Simulation summary

1. dissociation of adsorbed Mo(cyclo[CCHCHCHCH])(CH2CHCH2)(CO)2 into Mo(CH2CHCH2)(CO)2* and cyclo[CCHCHCHCH]* on Mo(321): harmonic transition-state theory on optB88-vdW//rev-vdW-DF2 (remark: the same calculation in rev-vdW-DF2 missed its lab check on barriers; an adsorbate's ring lies on the surface, and has nearly left its metal; the saddle has no imaginary mode on a rigid slab) log10 kf(200 °C) in s⁻¹ 7.2, log10 kf(300 °C) in s⁻¹ 8.3, log10 kf(400 °C) in s⁻¹ 9.0
2. reaction (Cp)* → cyclo[CCHCHCHCH]* + H* on Si-terminated NiSi2(111) precovered with 5.2 CH3 per nm², surface cell area 1.15 nm²: harmonic transition-state theory on RPBE//rev-vdW-DF2 log10 kf(200 °C) in s⁻¹ -2.0, log10 kf(300 °C) in s⁻¹ 0.5, log10 kf(400 °C) in s⁻¹ 2.3, log10 of the reverse rate constant in s⁻¹ at 300 °C, per site at unit coverages 2.7